DFT results

AsTeBr (P63mc) / r2SCAN+D3(BJ) / lowest optical phonon frequency at Γ (imaginary shown as negative) 22.72 cm-1 / average κL at room temperature 3.015 W/m·K / phonon thermal conductivity perpendicular to the c-axis at room temperature 4.142 W/m·K / κL along the c axis at room temperature 0.761 W/m·K / average κL at room temperature (isotopically pure) 3.038 W/m·K